Task: estimate the r²SCAN+rVV10 result for the band of the symmetric N-H stretch of NH2 bonded to Hf (the higher in wavenumber of 2 such; one mode per cell) at the reacting site after the step N-H* + N-Hf(NH2)3* → (N)2Hf(NH2)2* + NH3 (earlier: HfCl4 binds at N-H and loses Cl as HCl, then NH3 replaces the grafted group's Cl with NH2, releasing HCl (three times)) on β-Si3N4(0001) with 6.0 NH2 and 6.0 NH per nm² (1.5 nm² cell) (remark: not checked against measurements; the product may have lower forms).
Answer: surface-normal component of the infrared intensity per cell 0.5 km/mol

Task: estimate the DFT-PBEsol result for the band of the skeletal bend at CH bonded to two C and Ru (mixed with the bend of CH bonded to two C and Ru; the 2nd highest in wavenumber of 4 such; one mode per cell) at the reacting site after the step RuCp2 → C10H9Ru* + H* (RuCp2 dissociates at a C-H bond of a ring) on pristine Ru(0001) (cell area 1.0 nm²) (remark: such values missed their lab check in r2SCAN+rVV10; the product may have lower forms).
Answer: harmonic wavenumber 774 cm-1

Q: What does DD-PBE0 on HSE06 geometries give for a Cl substitutional on O in cubic Y2O3 (charge -1, spin 1, about C1 symmetry, nucleus: Y with 5 O at 2.17 to 2.38 Å and 1 Cl at 2.64 Å, 3.96 Å from the atom with the most spin)?
A: The N↑ − N↓ in the atom's Voronoi cell is 0.246 electrons.

Q: What does RPBE//r²SCAN+rVV10 give for the reaction O-SiH(NMe2)2* + OH → O-SiH(NMe2)(NMeCH2)* + H2O (hydrogen abstraction by a radical; following O-H* + SiH(NMe2)3 → O-SiH(NMe2)2* + HNMe2; the grafted Si is bonded to one O of the surface) on (101) surface of α-cristobalite SiO2 with 4.9 Q³ silanols per nm² (1.63 nm² supercell) (remark: not checked against measurements)?
A: The ΔE from infinitely separated reactants to infinitely separated products is -1.21 eV, the E(adsorbed products before desorption) − E(separated reactants) is -1.59 eV and the energy change on desorption of the product molecule (adsorbed → gas) is 0.39 eV.

Task: estimate the LAK with a full core hole on r²SCAN geometries result for an O atom (neighbours Ga at 1.88 Å (which has 4 O), Zn at 1.97 Å (4 O), Zn at 1.99 Å (4 O), Zn at 2.13 Å (5 O)) in a-InGaZnO (In:Ga:Zn = 1:1:2) (defect-free, melt-quenched sample 8, broadened by 1 eV, energy scale aligned to the experimental peak of ZnO) (remark: not checked against measurements; a learned potential made the glass).
Answer: O K-edge XAS peak cross-section (1st of 3 peaks) 1.25 Mb, O K-edge XAS peak cross-section (peak 2 of 3) 0.80 Mb and O K-edge XAS peak height (absolute cross section, 3rd of 3 peaks) 0.47 Mb

Task: estimate the DFT-r2SCAN result for Pt diffusion by exchange with a vacancy in NbC in No. 225 (C-site substitutional–vacancy pair, vacancy also on the C site).
Answer: Bader charge of Pt in the lowest-energy configuration -1.27 e, magnetic moment of the platinum atom in the minimum-energy configuration 0 μ_B, ground-state relaxation volume 14.5 Å3, minimum Pt-Nb distance in the ground state 2.49 Å and minimum Pt-C distance in the ground state 3.18 Å

Task: estimate the PBEsol on r²SCAN geometries result for interstitial Mg in W2C in P-31m (remark: not checked against measurements).
Answer: E_sol(Mg) vs. bulk Mg 5.68 eV

Q: What does r²SCAN-D4//ωB97X-D3(BJ) give for vapor-phase GeH2 insertion into a bond of B(CH3)3 producing CH3B(CH3)GeH2CH3 (remark: the same calculation in ωB97M-V missed its lab check on activation energies)?
A: The ΔH_TS (298 K, singlet, step 2 of 2, vs. separated reactants) is -73.5 kJ mol⁻¹.

Q: What does r²SCAN+rVV10 give for the ligand transfer F* + Sn(acac)2 → acac* + SnF(acac), which hands acac to a top Hf atom (originally bonded to 5 F and 3 O) on fluorinated m-HfO2(-111), F areal density 18.3 × 10¹⁴ cm⁻² (1.31 nm² surface cell) (remark: not checked against measurements; the starting site has a lower form; the surface is metastable, as it has a lower form)?
A: The energy of the deepest well located, relative to the separated reactants is -2.71 eV and the reaction energy from the most stable bound state found to the separated products is 1.98 eV.

Task: estimate the optB88-vdW//rev-vdW-DF2 result for the reaction CH2NH* → CH2N* + H* on Si/Ti-terminated Ti5Si3(0001) (remark: not checked against measurements; the program warned about an electronic state).
Answer: energy of reaction with all species adsorbed separately -1.62 eV

Task: estimate the ωB97X-D3(BJ) result for gaseous SeMe(NiPr2)⁻ (doublet, in loosely held pieces, anion of: (diisopropylamido)(methyl)selenium).
Answer: shortest selenium–carbon distance 1.967 Å and d(Se–N) 4.503 Å

Q: What does HSE06 + one-dimensional multiphonon theory give for Ge on Ga's site next to interstitial N in wurtzite GaN in P63mc (net spin 1 μB at charge +1 and 0 μB at charge 0) (remark: the carrier changes its orbital on the way; other routes probably dominate; such values missed their lab check badly, and real capture can be far faster)?
A: The electron capture cross-section σ_n at 300 K via direct multiphonon emission, defect charge q = +1 before capture is 1.8e-17 cm², the electron capture cross-section σ_n at 150 K via direct multiphonon emission, defect charge q = +1 before capture is 1.4e-17 cm², the electron capture cross-section σ_n at 450 K via direct multiphonon emission, defect charge q = +1 before capture is 2.7e-17 cm², the C_n (300 K, direct multiphonon capture, defect charge q = +1 before capture) is 4.7e-10 cm³/s and the thermal activation energy of σ_n near 300 K, electron capture at q = +1 is 0.02 eV.

Q: What does binary-encounter-Bethe (BEB) theory on Hartree-Fock orbitals with an ωB97M-V threshold give for gaseous SiMe2(OMe) (name: methoxodimethylsilicon) (remark: this method missed its lab check)?
A: The peak total electron-impact ionisation cross-section is 13.3 Å².

Task: estimate the r²SCAN+rVV10 result for a short-circuited Ru(0001)/Hf0.5Zr0.5O2(111)/Ru(0001) capacitor with a polar Pca2_1 film (6 cation planes thick, ordered alloy, hcp Ru strained to fit the film, abrupt single-domain model, polarization counted from cubic fluorite, polarized from bottom to top, with one added O atom just under cation plane 3 from the bottom (by its place in the cubic fluorite), one per 45 Å², neutral cell) (remark: not checked against measurements; the defect may be spread over several sites).
Answer: defect-induced change in total Bader electron population of the bottom electrode's host atoms -0.71, electron donation from the defect to the top electrode (TE) atoms by Bader partitioning -0.05 and Bader charge of the added O -1.32 e

Q: What does DFT-HSE06 give for Fe on Ga's site next to Li on Ga's site in β-Ga2O3 in C2/m (in its lowest form at each charge) (remark: its two charges lie on unlike sites or axes; not checked against measurements)?
A: The trap level E_t − E_v (-1/0) is 1.31 eV, the pressure coefficient of the energy separation from the VBM up to the (0/-1) level is 2 meV/GPa and the pressure coefficient of the (0/-1) transition level relative to the conduction band, as depth below the CBM is 44 meV/GPa.

Task: estimate the optB88-vdW//rev-vdW-DF2 result for the reaction CH3OH* + F* → CH3O* + HF* on Mo(321) precovered with 10.8 F per nm² (1.11 nm² cell) (remark: the same calculation in rev-vdW-DF2 missed its lab check on clean surfaces' barriers; it binds differently on the clean surface).
Answer: change in transition-state energy from the clean surface, with both energies relative to the gas 1.14 eV